Computed values

compound	space group	method	result
Ga6NPSb4	Pmm2	HSE06	N(E) within ~0.4 eV of E_F 0.054 states/eV per atom
RbAg2RhF6	R-3	HSE06	computed electronic band gap 3.81 eV